Computed values

Q: What does DFT (PBEsol) give for CuInSiTe4 (space group I-4) (remark: doubtful)?
A: The average high-frequency dielectric constant is 11.91 and the direction-averaged n(0) is 3.452.